compound & system & functional & remark & activation barrier (from the adsorbed state) [eV] & transition-state energy (relative to the separated reactants) [eV] \\
\hline
hexagonal La$_2$O$_3$, clean (0001) surface & etch step SOCl2(g) → Cl (on 2 La) + SOCl (on 1 La and 1 O), with the surface's La-O formed (SOCl2 breaking its S-Cl bond), 1.20 nm² cell & HSE06-D3(BJ)//r2SCAN+rVV10 & not checked against measurements; a barrierless path may exist; the path starts from an adduct; the saddle covers only a later part of the step & 0.03 & -1.13 \\